First-principles data

At the DFT (r2SCAN) level, Cl in an interstitial position in cubic AlCo in Pm-3m (most favorable position, Cl surrounded by 4 Co and 2 Al atoms) (remark: run without spin, though r2SCAN would give the crystal moments; rough, from a coarse k-mesh) shows a relaxation volume of 25.2 Å³. At the DFT-LDA level, perovskite SrTiO3 with 1 Ba for Sr in 4 formula units ((111) film clamped to the lattice of SrRuO3, space group Pm) (remark: not checked against measurements; for one orientation of the dopants; its symmetry isn't settled) shows a calculated band gap of 1.87 eV. According to DFT (r2SCAN), an O atom (bonded to 2 In and 1 Zn; 2.87 Å from the defect) at an O vacancy holding two H (charge 0; as two H on metals; the missing O was bonded to 3 In and 1 Zn; nearest metals In at 2.0 Å, In at 2.2 Å, In at 2.3 Å, Zn at 3.1 Å and Ga at 3.6 Å) in In-Ga-Zn oxide (amorphous, 2:1:1 metal atomic ratio) (remark: not checked against measurements; a learned potential made the glass; with the core hole its sign may differ) has an initial-state O 1s binding-energy shift (relative to its element's mean in the defect-free film) of -0.61 eV and an initial-state O 1s binding-energy shift (relative to the same atom without the defect) of 0.11 eV. According to binary-encounter-Bethe (BEB) theory on Hartree-Fock orbitals with an ωB97M-V threshold, gaseous SiCl(NH2) (name: amidochlorosilicon) (remark: not checked against measurements) has an electron-impact ionization rate coefficient (Maxwellian electrons, kT = 2 eV) of 3e-16 m³/s, an electron-impact ionization rate coefficient (Maxwellian electrons, kT = 3 eV) of 2.3e-15 m³/s, an electron-impact ionization rate coefficient (Maxwellian electrons, kT = 5 eV) of 1.4e-14 m³/s and an electron-impact ionization rate coefficient (Maxwellian electrons, kT = 10 eV) of 6.8e-14 m³/s. At the DFT (PBEsol) level, the coincidence interface of Rh(111) with TiN(001) (lattices matched 16:11 by surface cells, in-plane rotation 4.3°, TiN lattice strained to fit by 2.4% and -0.8%) (remark: not checked against measurements; an idealized interface) shows a work of cleaving inside the Rh, leaving its interfacial layer attached of 4.31 J/m². At the HSE06 at r2SCAN's lattice level, a pair made of substitutional Al on the Si site and substitutional Al on the Si site in low quartz (SiO2) (C1 geometry, q = -1) shows a mean distance from Al to 3 O neighbours (for the defect's Al) of 1.706 Å. At the rev-vdW-DF2//r2SCAN+rVV10 level, the reaction O-H* + Hf(NMe2)4 → O-Hf(NMe2)3* + HNMe2 (Hf(NMe2)4 = tetrakis(dimethylamido)hafnium) at a full inhibitor layer of ethanol (bound by EtOH + OH* → C2H5O* + H2O; 5.6 per nm²), less one molecule per cell, on Cu2O(100) with 5.6 bridging OH per nm² (a model of copper's native oxide) (1.43 nm² cell) (remark: not checked against measurements) shows a transition-state energy (relative to the separated reactants) of 0.65 eV, an activation barrier (from the adsorbed state) of 1.21 eV, a reaction energy (from the separated reactants to the adsorbed products) of 0.24 eV and a reaction energy (from the separated reactants to the separated products) of 0.00 eV. According to HSE06 on r2SCAN geometries, an In atom (bonded to 4 O at 2.02 to 2.13 Å) in a-InGaZnO4 (cooling rate 270 K/ps) (defect-free, melt-quenched sample 1) (remark: such values missed their lab check, which had only other elements; a learned potential made the glass) has a quadrupole coupling C_Q of ¹¹⁵In of -214 MHz.